First-principles data

Within r2SCAN+rVV10 shifted to the HSE06 gap, Na₃La₂PuS₆ (C2/m) is found to have a computed absorption onset relative to the band gap of 0.38 eV, a photon energy at which the direct absorption coefficient reaches 10 μm⁻¹ of 4.21 eV, a linear absorption coefficient (direct transitions, 589 nm) of 0.00 per μm and a theoretical maximum power conversion efficiency of a 0.5 μm thick solar cell from direct absorption of 4.3 %.